Calculations on In2AlP3 (space group I-4m2) with LDA yield a Debye temperature from elastic constants of 350.2 K. Calculations on GaAl5P3Sb3 (space group Cm, no. 8) with PET-OMat-S (machine-learned potential) yield a Debye temperature from elastic constants of 332.2 K. Calculations on InGa3N2As2 (space group Pm, no. 6) with SevenNet-l3i5 (machine-learned potential) yield a Debye temperature from elastic constants of 258.7 K. Calculations on ordered GaP0.5As0.5 (space group P3m1, no. 156) with LDA yield a Debye temperature from elastic constants of 386.0 K. Calculations on ZnP4 (space group P2_1/c, no. 14) with r²SCAN yield a Debye temperature from elastic constants of 432.0 K. Calculations on ScNbO4 (space group P2_1, no. 4) with PBEsol yield a Debye temperature from elastic constants of 636.5 K. Calculations on CGeSi4 (space group Imm2, no. 44) with GFN1-xTB (tight binding) yield a Debye temperature from elastic constants of 540.9 K. Calculations on omega-Hf with MACE-MPA-0 (machine-learned potential) yield a Debye temperature from elastic constants of 264.7 K. In the lab, Hf (P63/mmc) shows a Debye temperature of 248 K (calorimetric, from low-temperature specific heat, high-purity sample). With PBEsol, we obtain for ordered In0.75Ga0.25Sb (space group Cm, no. 8) (remark: doubtful) a Debye temperature from elastic constants of 196.3 K. With MACE-MPA-0 (machine-learned potential), we obtain for CdCoO2 (space group Cmmm, no. 65) a Debye temperature from elastic constants of 399.9 K. Calculations on Al3PAs2 (space group Imm2, no. 44) with PET-OMat-S (machine-learned potential) yield a Debye temperature from elastic constants of 420.5 K. With PBEsol, we obtain for H4MnO2Cl2 (space group C2/m) (remark: not the ground state) a Debye temperature from elastic constants of 236.7 K. With PBEsol, we obtain for β-Co a Debye temperature from elastic constants of 531.3 K. In the lab, Co (Fm-3m) shows a Debye temperature of 410 K (cubic). With AM05, we obtain for HfPN3 (space group Amm2, no. 38) a Debye temperature from elastic constants of 467.7 K. With PBEsol, we obtain for ZrHfCN (space group P4/mmm, no. 123) a Debye temperature from elastic constants of 628.2 K. Calculations on ordered AgCl0.5I0.5 (space group R-3m, no. 166) with GFN1-xTB (tight binding) yield a Debye temperature from elastic constants of 161.5 K. Calculations on fluorite-type PtAl2 with PBE yield a Debye temperature from elastic constants of 287.8 K. With RPBE, we obtain for Ru2PtNi (space group P4/mmm, no. 123) a Debye temperature from elastic constants of 412.0 K. Calculations on Ge (space group P43212) with PW91 yield a Debye temperature from elastic constants of 320.8 K. Measurements on Ge (phase not stated) find a Debye temperature of 374 K (low-temperature value). Calculations on ordered PbSi0.5Ge1.5 (space group Cm, no. 8) with PBE yield a Debye temperature from elastic constants of 216.7 K. Calculations on CuInW2O8 (space group P2, no. 3) with PBE yield a Debye temperature from elastic constants of 348.2 K. With PBEsol, we obtain for Cs2PbO3 (space group Cmcm, no. 63) a Debye temperature from elastic constants of 149.3 K. Calculations on In4PAs2Sb (space group Cm, no. 8) with PBE (remark: doubtful) yield a Debye temperature from elastic constants of 229.3 K. Calculations on SnGeSi4N8 (space group Pm, no. 6) with PET-OMAD-S (machine-learned potential) yield a Debye temperature from elastic constants of 628.0 K.